PET-OMAD-S (machine-learned potential) gives the (100) surface of SnGeO4 in P-421m (9.2 Å film) a γ$_{surf}$ of 1.11 J/m².
DFT (PBEsol) predicts that the (100) surface of Mn2CoNiP2 in Pmn21 (5.1 Å film) has a mean nearest-neighbour distance of 2.220 Å, a z$_{max}$ − z$_{min}$ of the slab's atomic positions of 3.634 Å and a shortest nearest-neighbor distance of 2.120 Å.
vdW-DF gives a (0001) slab of elemental ruthenium (Ru) (≈8 Å thick, Ru → Ir substitution at the outermost Ru sites) a workfunction of 5.00 eV.
DFT (PBEsol) gives a Sb dopant on a Sn site ($\mathrm{Sb_{Sn}}$) in rhombohedral ordered Mg$_{1.5}$Zn$_{0.5}$SnO$_{4}$ in R-3m (site fraction 1/4) a lattice constant a of 6.120 Å, a c-axis lattice parameter of 14.82 Å, a mean dopant-site bond length (CN = 4) of 1.989 Å and an atomic volume change ΔΩ/Ω$_{0}$ of 0.791 %.
DFT (PBEsol) predicts that CuAu-ordered Al$_{0.5}$Ga$_{0.5}$N in P-4m2 has a mixing enthalpy with respect to F-43m GaN and F-43m AlN of 1.476 meV atom⁻¹.
PBE+D3(BJ) gives a neutral Bi monovacancy ($\mathrm{V_{Bi}}$) (site 2 of 6) in trigonal Bi$_{3}$Te$_{2}$Se in P3m1 (36 atoms/cell) a calculated largest spacing between adjacent energy levels near the Fermi level of 0.232 eV and a calculated energy gap between occupied and unoccupied states of 0.000 eV.
optB88-vdW predicts that the (010) face of orthorhombic yttrium scandium indium nitride (YScInN$_{3}$) in Imm2 (4.7 Å thick layer) has a conduction band minimum below the vacuum level of 2.70 eV.
MACE-MPA-0 (machine-learned potential) gives tetragonal erbium ruthenium nickel silicide (ErRuNiSi$_{2}$) in I-4m2 a bulk modulus of 149 GPa.
DFT (PBE) predicts that a (11-20) slab of Hg-In compound HgIn (thickness ≈ 7 Å) has a lattice constant a of 5.015 Å, a unit cell dimension b of 6.426 Å, a mean nearest-neighbour distance of 3.076 Å and a thickness between the outermost atoms of 5.769 Å.
DFT (PBE) predicts that trigonal Na$_{3}$Cl$_{2}$I in P-3m1 has a lattice constant a of 4.226 Å and a c-axis lattice parameter of 10.35 Å.
SCAN gives a neutral O interstitial defect ($\mathrm{O_{i}}$) in rhombohedral ordered AlAs$_{0.5}$Sb$_{0.5}$ in R3m (28 atoms per supercell, pure elements as reference) (remark: doubtful: it includes the strain energy of another functional's geometry) a defect formation enthalpy ΔH$_{f}$ of -1.95 eV.
DFT (PBE) predicts that triclinic ordered LiAlSi$_{0.5}$Ge$_{1.5}$O$_{6}$ in P1 has a volume of 10.8 Å³ per atom.